Simulation summary

With HSE06 on r2SCAN geometries, we obtain for one excess Sn atom in hydrogenated a-Si with 10% H (charge 0, mean over cells) (remark: not checked against measurements; a learned potential made the glass; a saddle is unconfirmed; a lower path may be missing; the glass settles at the lowest site, which raises the barrier) a barrier to migrate 10 Å from its lowest site of 2.81 eV.
Calculations on an extra Na atom in amorphous HfO2 (charge +1, mean over cells) with HSE06 on r2SCAN geometries (remark: not checked against measurements; a learned potential made the glass; a lower path may be missing) yield a barrier to migrate 10 Å from its lowest site of 2.74 eV.
Calculations on an extra Rh atom in amorphous GeS2 (charge +1, mean over cells) with DD-PBE0 on r2SCAN geometries (remark: not checked against measurements; a learned potential made the glass; the guest binds to a flaw of the glass in some cells; the glass settles at the lowest site, which raises the barrier) yield a barrier to migrate 10 Å from its lowest site of 2.29 eV.
Calculations on a single interstitial Co atom in a-Nb2O5 (charge +2, mean over cells) with r²SCAN (remark: not checked against measurements; a learned potential made the glass) yield a barrier to migrate 10 Å from its lowest site of 1.39 eV.
Calculations on an extra Ag atom in amorphous sp²-bonded BN (charge +1, mean over cells) with r2SCAN+rVV10 on r2SCAN geometries (remark: not checked against measurements; the glass is a bond-switching model) yield a barrier to migrate 10 Å from its lowest site of 1.58 eV.
With r²SCAN, we obtain for an extra Ag atom in amorphous GeSe2 (charge +1, mean over cells) (remark: not checked against measurements; a learned potential made the glass; the guest binds to a flaw of the glass in some cells) a barrier to migrate 10 Å from its lowest site of 0.62 eV.
Calculations on an extra Ca atom in amorphous Ga2O3 (charge +2, mean over cells) with PBEsol on r2SCAN geometries (remark: not checked against measurements; a learned potential made the glass; a lower path may be missing) yield a barrier to migrate 10 Å from its lowest site of 3.13 eV.
Calculations on a single interstitial Sr atom in a-AlN (charge +2, mean over cells) with PBEsol on r2SCAN geometries (remark: not checked against measurements; a learned potential made the glass; a lower path may be missing) yield a barrier to migrate 10 Å from its lowest site of 4.30 eV.